Simulation summary

| formula | symmetry | system | functional | remark | result |
|---|---|---|---|---|---|
| GeSi13 | R3 | Sn substituting for Si (site 2 of 5), 1 in 39 | PBEsol | doubtful: the cell isn't fully relaxed | calculated widest gap in the density of states around E<sub>F</sub> 0.443 eV; calculated energy separation between the highest filled and lowest empty states 0.443 eV |
| Zr<sub>4</sub>ScN | P-1 | neutral interstitial Zr, 36-atom cell, μ<sub>i</sub> = μ<sub>i</sub>(pure element) | HSE06 | doubtful: it includes the strain energy of another functional's geometry | E<sub>form</sub> 3.00 eV |